Simulation summary

When wurtzite cadmium sulfide (+1.5% (0001) biaxial strain, out-of-plane dimension fixed) is calculated with DFT-PBE, the calculated E<sub>gap</sub> is 1.02 eV. In experiments on unstrained CdS (P63mc), the band gap is 2.4 eV (295 K).
We ran DFT-PBEsol on Ti3Mo3Al2C4 (P-3m1) and found that its calculated E<sub>gap</sub> is 0.00 eV.
We ran GFN1-xTB (tight binding) on a sheet of CuCl and found that its calculated E<sub>gap</sub> is 2.75 eV.
We ran HSE06@PBE on aluminum nitride (+1% [11-20] uniaxial strain) and found that its calculated E<sub>gap</sub> is 5.31 eV. In experiments on unstrained AlN (2H, P63mc), the band gap is 6.2 eV (direct).
We ran DFT-PBE on TaZrSi<sub>2</sub>O<sub>8</sub> (Amm2, no. 38) (at 1.5 GPa) and found that its calculated E<sub>gap</sub> is 0.00 eV.
We ran DFT-PBEsol on barium iron niobate (P4/mmm, no. 123) (biaxially strained by +2% in the (001) plane) and found that its calculated E<sub>gap</sub> is 0.00 eV.
We ran DFT-PBE on ordered Si<sub>0.5</sub>Sn<sub>0.5</sub> (P3m1, no. 156) (biaxially strained by +2% in the (11-20) plane) and found that its calculated E<sub>gap</sub> is 0.00 eV.
We ran RPBE on Ti<sub>2</sub>SnO<sub>6</sub> (C2, no. 5) (+2% (001) biaxial strain, out-of-plane dimension fixed) and found that its calculated E<sub>gap</sub> is 3.72 eV.
We ran DFT-r2SCAN on Pb2SnGe (P-4m2) (-3% uniaxial strain along [110]) and found that its calculated E<sub>gap</sub> is 0.00 eV.
When TiSiC<sub>2</sub> (R3m, no. 160) is calculated with HSE06+D3(BJ)-ATM, the calculated E<sub>gap</sub> is 2.09 eV.
When Pb2ZrTiO6 (P4/mmm) (at 12 GPa) is calculated with HSE03, the calculated E<sub>gap</sub> is 2.62 eV.
We ran PBE+D3(BJ) on GaB3N3P (Cm) and found that its calculated E<sub>gap</sub> is 1.10 eV.
When TaVO<sub>5</sub> (Pmn2<sub>1</sub>, no. 31) (biaxially strained by -0.8% in the (010) plane) is calculated with DFT-PBE, the calculated E<sub>gap</sub> is 1.80 eV.
When LiInCl<sub>4</sub> (R-3m, no. 166) (at 4 GPa) is calculated with HSE06@PBE, the calculated E<sub>gap</sub> is 3.54 eV.
We ran DFT-PBE on InBN<sub>2</sub> (R-3m, no. 166) and found that its calculated E<sub>gap</sub> is 0.50 eV.
When Zr<sub>2</sub>SiN<sub>4</sub> (Fd-3m, no. 227) is calculated with HSEsol, the calculated E<sub>gap</sub> is 0.00 eV.
We ran DFT-PBEsol on B<sub>2</sub>NAs (P-3m1, no. 164) (fixed B<sub>2</sub>NP cell) and found that its calculated E<sub>gap</sub> is 0.00 eV.
When In<sub>2</sub>GaP<sub>3</sub> (Imm2, no. 44) (+0.8% [010] uniaxial strain) is calculated with PBEsol+D3, the calculated E<sub>gap</sub> is 0.86 eV.
We ran DFT-r2SCAN on AuGaSTe (Fmmm, no. 69) and found that its calculated E<sub>gap</sub> is 0.00 eV.
When SrSnO3 (Pm-3m) (on the lattice of BaSnO3) is calculated with HSE06@PBE, the calculated E<sub>gap</sub> is 2.00 eV. Experiment gives unstrained SrSnO3 (perovskite, Pnma) an optical gap of 4.06 eV.
When ordered Mg<sub>0.5</sub>Zn<sub>0.5</sub>Si<sub>2</sub>O<sub>5</sub> (Amm2, no. 38) is calculated with HSE03, the calculated E<sub>gap</sub> is 5.26 eV.
When CaC2-type lanthanum dicarbide (at 8 GPa) is calculated with DFT-PBEsol, the calculated E<sub>gap</sub> is 0.00 eV. Experiment gives LaC2 (tI6 (CaC2 type), I4/mmm) at ambient pressure a band gap of 0 eV (a metal, no gap).
When Ba<sub>2</sub>SrTi<sub>3</sub>O<sub>9</sub> (Pm, no. 6) (biaxially strained by +1.2% in the (001) plane) is calculated with B3LYP, the calculated E<sub>gap</sub> is 3.65 eV.
We ran WC on Fe4InAlB4 (Cmmm) (remark: not the ground state) and found that its calculated E<sub>gap</sub> is 0.00 eV.
We ran DFT-PBE on CeIr3B2 (P6/mmm) and found that its calculated E<sub>gap</sub> is 0.00 eV. As measured, CeIr3B2 (phase not stated) has a band gap of 0 eV (a metal, no gap).
When Pb<sub>3</sub>Zr<sub>2</sub>TiO<sub>9</sub> (Amm2, no. 38) is calculated with LAK, the calculated E<sub>gap</sub> is 3.24 eV.
We ran HSE06@PBE on beta-Ge3N4 (P63/m) and found that its calculated E<sub>gap</sub> is 3.63 eV.
We ran DFT-PBE on ordered Ta<sub>0.875</sub>Nb<sub>0.125</sub> (Im-3m, no. 229) and found that its calculated E<sub>gap</sub> is 0.00 eV.
When InCrO<sub>3</sub> (R3c, no. 161) (+2% (10-10) biaxial strain, out-of-plane dimension fixed) is calculated with vdW-DF2, the calculated E<sub>gap</sub> is 1.12 eV.
When ordered In<sub>1.5</sub>Al<sub>0.5</sub>O<sub>3</sub> (R3, no. 146) (under +5.4% shear between [1-100] and [0001]) is calculated with DFT-PBEsol, the calculated E<sub>gap</sub> is 1.40 eV.
When spinel cadmium indium selenide is calculated with DFT (LDA), the calculated E<sub>gap</sub> is 0.00 eV. When CdIn2Se4 (phase not stated) is measured, the band gap is 1.55 eV (298 K).
When ordered PbS<sub>0.2</sub>Te<sub>0.8</sub> (I4/mmm, no. 139) is calculated with DFT-PBEsol, the calculated E<sub>gap</sub> is 0.29 eV.